{"formula": "antimony sulphoiodide", "sg": "Pnma", "case": "initial space group Pna21", "xc": "PET-OMAD-S+D3(BJ) (machine-learned potential)", "enthalpy of formation [eV atom⁻¹]": -0.60, "measured": "SbSI (phase not stated): formation enthalpy = -25.4 kcal/mol (vapour pressure measurement)"}
{"formula": "Ti₂ZrO₆", "sg": "Immm", "case": "keeping the Hf₂ZrO₆ lattice", "xc": "mBJ", "remark": "doubtful", "directionally averaged hole effective mass (harmonic mean) [m_e]": 0.675}
{"formula": "VCoSi", "sg": "Amm2", "case": "-1.5% biaxial strain parallel to (001)", "xc": "PBEsol", "a [angstrom]": 7.155, "lattice parameter b [angstrom]": 4.638, "cell parameter along the c axis [angstrom]": 8.099, "mass density [g/cm3]": 6.819, "mean NN distance [angstrom]": 2.359, "minimum first-shell distance around Co [angstrom]": 2.217}
{"formula": "ordered ZnGe₀.₅Si₀.₅N₂", "sg": "P2₁", "case": "-3% biaxial strain parallel to (001)", "xc": "PBEsol", "a [angstrom]": 5.184, "lattice parameter b [angstrom]": 4.949, "cell parameter along the c axis [angstrom]": 6.484, "mass density [g/cm3]": 5.740, "mean NN distance [angstrom]": 1.826, "minimum first-shell distance around Ge [angstrom]": 1.833}